Formula & Symmetry & System & Functional & Result \\
\hline
NpO2F2 & R-3m & - & MS0 & maximum site-projected spin moment 1.068 μB \\
Sr$_{2}$NbN$_{3}$ (001) & C2/c & t$_{film}$ = 12.5 Å & DFT (r2SCAN) & surface energy σ 1.0 J/m2 \\
L12 Pd$_{3}$Cu (311) & - & t$_{film}$ = 11.5 Å & PET-OMAD-S (machine-learned potential) & surface energy σ 1.8 J/m2 \\
TaNb$_{2}$Ge$_{2}$ & P4/mbm & indium on the germanium site (In$_{\mathrm{Ge}}$), sublattice concentration 1/12 & DFT (r2SCAN) & electronic density of states near the Fermi level (within about 0.4 eV) 0.490 states/eV per atom \\
monoclinic BaIrO$_{3}$ & C2/m & chlorine on the oxygen site (Cl$_{\mathrm{O}}$) (site 1 of 6), sublattice concentration 1/18 & DFT-PBEsol & electronic density of states near the Fermi level (within about 0.4 eV) 0.470 states/eV per atom; spin polarization near E$_{F}$ -2.43 %; net μ$_{spin}$ per cell 0.507 μB; maximum site-projected spin moment 0.207 μB \\
Fe$_{6}$SnSi & P4/mmm & aluminum on the iron site (Al$_{\mathrm{Fe}}$) (8-fold site), sublattice concentration 1/24 & DFT-PBEsol & cell length a 3.957 Å; length of lattice vector c 5.997 Å; mean dopant-site bond length (CN = 8) 2.419 Å; relative variation of the volume per atom -0.050 % \\
Ta6Cr5Mn & Immm & (001) surface, 13.0 Å film & DFT (r2SCAN) & work function φ 4.7 eV \\
PdZn$_{5}$ & P$\bar{6}$2m & neutral palladium vacancy (V$_{\mathrm{Pd}}$), 36-atom supercell & hybrid DFT (HSE06) & electronic density of states near the Fermi level (within about 0.4 eV) 0.222 states/eV per atom \\